Simulation summary

Calculations on tetragonal VCa₂O₄ (space group No. 139) with GGA-PBEsol (remark: without LO-TO splitting) yield an ω_max(Γ) of 669 cm⁻¹.
With GGA-PBEsol, we obtain for triclinic Al₂ZnSeTe₃ (space group No. 1) (-1.5% [001] uniaxial strain) an energy relative to the unstrained structure of 1.107 meV atom⁻¹ and a tension-positive uniaxial stress of -0.835 GPa.
With PET-OMAD-S (machine-learned potential), we obtain for HfScB4 (space group P6/mmm) (2 + 2 superlattice) a formation enthalpy of -0.98 eV per atom.
Calculations on rhombohedral Sn₄SSeTe₂ (space group No. 160) (biaxially strained by +1.2% in the (112̄0) plane) with optB88-vdW yield an energy relative to the unstrained structure of 1.606 meV atom⁻¹ and a half-trace of the in-plane stress tensor (compression negative) of 0.658 GPa.
Calculations on cubic Fe₃MnCo₄ (space group No. 229) with PET-OMat-S (machine-learned potential) yield a G_H of 87.24 GPa, a polycrystalline Young's modulus (Hill) of 225.1 GPa, a Γ-point frequency of the computational cell's topmost phonon branch of 306.2 cm⁻¹, a ΔH_mix relative to CoFe (Pm3̄m) and CoMn (Pm3̄m) of -2.493 meV atom⁻¹, a ν (Hill average) of 0.290 and a longitudinal wave speed c_L in a polycrystal of 6.003 km/s.
Calculations on alpha-Bi₂Se₃ (+1.2% [112̄0] uniaxial strain) with r2SCAN+D3(BJ) yield a length of lattice vector c of 29.13 Å, a calculated density of 7.470 g/cm3, an average nearest-neighbour interatomic distance of 2.894 Å, a shortest Bi–neighbor distance in the first coordination shell of 2.848 Å, a distance from bismuth to the furthest atom in its first coordination sphere of 3.079 Å and an average lateral strain of -0.401 %. Experiment gives unstrained Bi2Se3 (R-3m) a density of 7.27 g/cm³ (solid at its melting point). Experiment gives unstrained Bi2Se3 (tetradymite, R-3m) a = 4.14, c = 28.7 Å (298 K).
With PET-OMAD-S (machine-learned potential), we obtain for orthorhombic In₄Ga₂N₃As₃ (space group No. 25) a cell volume per atom of 19.5 A^3/atom.
Calculations on ZrAgCd2 (space group P4/mmm) (on the lattice of ZrAgIn2) with GGA-PBEsol yield a basal-plane ρλ of 10.31 10⁻¹⁶ Ω m² and an out-of-plane (c-axis) ρλ product of 9.867 10⁻¹⁶ Ω m².
With r²SCAN, we obtain for Ni8Li3Cu (space group P-3m1) a cell volume per atom of 10.9 A^3/atom.
Calculations on cubic ordered W₀.₅Mo₀.₅ (space group No. 227) with r²SCAN yield a D(E) averaged from about 0.2 eV below to about 0.2 eV above E_F of 0.486 states/eV per atom, an intraband plasma frequency ω_p (isotropic average) of 7.489 eV, a direction-averaged resistivity scaling figure of merit (ρ_0λ) of 8.236 10⁻¹⁶ Ω m² and a total energy with respect to the Cmmm structure of -2.57 meV atom⁻¹.
With GGA-PBEsol, we obtain for Sc2HfTe4 (space group Cmmm) a B_0 of 54 GPa.
Calculations on hexagonal ZnTa₅ (space group No. 189) with r²SCAN yield a lowest zone-center optical phonon frequency (negative if imaginary) of -65.93 cm⁻¹.
With GGA-PBEsol, we obtain for trigonal AlCuAg (space group No. 164) a D(E) averaged from about 0.2 eV below to about 0.2 eV above E_F of 0.225 states/eV per atom, an elastic stiffness coefficient c11 of 207.1 GPa, an elastic stiffness coefficient c12 of 109.7 GPa, an elastic stiffness coefficient c13 of 75.64 GPa, an elastic stiffness coefficient c33 of 236.1 GPa and an elastic stiffness coefficient c44 of 26.89 GPa.
Calculations on monoclinic AlRu (space group No. 10) with r²SCAN yield a calculated density of 7.741 g/cm3, an average nearest-neighbour interatomic distance of 2.550 Å, a unit-cell parameter a of 4.212 Å, a unit-cell edge length b of 2.934 Å, a length of lattice vector c of 6.694 Å and a β angle of the conventional unit cell of 95.09 degrees. Measurements on AlRu (CsCl type (B2), Pm-3m) find a density of 7.87 g/cm³ (theoretical density).
Calculations on orthorhombic WNbZr (space group No. 74) with BEEF-vdW yield a calculated band-gap energy of 0.00 eV.
Calculations on monoclinic Zn₂Ba₄AsP₃ (space group No. 8) with GGA-PBEsol (remark: doubtful) yield a static ε_r of 23.7.